We ran PBEsol+D3 on InGa₅N₆ (#146) (remark: doubtful: it includes the strain energy of another functional's geometry) and found that its ΔE_f is -0.68 eV/atom.

When Pb₅C₄Ge (#160) (at 0.5 GPa) is calculated with r²SCAN, the electronic DOS in a window of about ±0.2 eV centered on the Fermi energy is 0.180 states/eV per atom.